DFT results

At the r2SCAN level, rhombohedral Tb3Mg5Ni4H16 (terbium magnesium nickel hydride) (#146) (element: Ni) shows a mean screening shift of Ni 2p3/2 of 0.03 eV.